formula, space group, method, result
ScNiB4, Pbam, DFT-r2SCAN, density 4.66 g/cm³; energy above competing phases -29 meV/atom; cohesive energy 6.18 eV/atom; states at Fermi level 0.30 per eV per atom
trigonal Zn2In2N3, P-3m1, DFT-r2SCAN, density 6.21 g/cm³; energy above competing phases 55 meV/atom; cohesive energy 3.17 eV/atom; states at Fermi level 0.05 per eV per atom
orthorhombic LaNd2TaO7, Cmcm, DFT-HSE06, density 7.48 g/cm³; energy above competing phases -5 meV/atom
rhombohedral Ba2AlNbO6, R-3m, DFT-r2SCAN, density 6.06 g/cm³; energy above competing phases 37 meV/atom; cohesive energy 6.31 eV/atom